At the HSE06-D3(BJ)//r2SCAN+rVV10 with a ωB97M-V cluster correction level, the reaction O-H* + O-Pd(acac)* → (O)2Pd* + Hacac (later ligand exchange; following O-H* + Pd(acac)2 → O-Pd(acac)* + Hacac; the grafted Pd is bonded to one O and one OH of the surface) on OH-terminated amorphous SiO₂ (4.1 OH nm⁻²) (slab area 1.45 nm² per cell) (remark: r2SCAN+rVV10 missed its lab check on barriers; may be largely strain; one patch of a glass that a learned potential made; the path ends above the lowest product, and the step's own rise may be far lower) shows an overall barrier (largest rise from any state to a later one, desorption included) of 3.59 eV.
According to r2SCAN+rVV10, the ligand transfer F* + Al(CH3)3 → CH3* + AlF(CH3)2, which hands CH3 to a top Zn atom (originally bonded to 4 F and 1 O) on fluorinated wurtzite ZnO (101̄0) surface with an F coverage of 11.9 nm⁻² (1.34 nm^2 surface supercell) (remark: this method missed its lab check on barriers; a higher saddle may lie on the way; a lower path may exist; a more strongly bound state lies off this path; the saddle may be that of another motion; the surface is metastable, as it has a lower form) has an overall barrier (largest rise from any state to a later one, desorption included) of 1.61 eV.